First-principles data

TiCo2PdSi4 in Pm; SevenNet-0 (machine-learned potential); shear modulus (Hill average) 41.15 GPa; Young's modulus (Hill average) 113.7 GPa; Poisson's ratio (Hill average) 0.382; longitudinal speed of sound in a polycrystal 6.012 km/s; transverse speed of sound in a polycrystal 2.627 km/s; elastic Debye temperature 372.0 K
MgZrAu in P4/nmm; PET-OMat-S (machine-learned potential); shear modulus (Hill average) 30.00 GPa; Young's modulus (Hill average) 78.01 GPa; elastic constant C11 109.7 GPa; elastic constant C12 45.33 GPa; elastic constant C13 57.65 GPa; elastic constant C33 64.82 GPa
SrPd₂GaAl in I-4m2; PET-OMat-S (machine-learned potential); shear modulus (Hill average) 19.85 GPa; Young's modulus (Hill average) 54.40 GPa; elastic constant C11 92.50 GPa; elastic constant C12 51.46 GPa; elastic constant C13 62.97 GPa; elastic constant C33 92.79 GPa
Ba₂VInAl₂S₈ in P-42m; r2SCAN; shear modulus (Hill average) 16.95 GPa; Young's modulus (Hill average) 43.50 GPa; elastic constant C11 55.54 GPa; elastic constant C12 17.09 GPa; elastic constant C13 16.99 GPa; elastic constant C33 95.39 GPa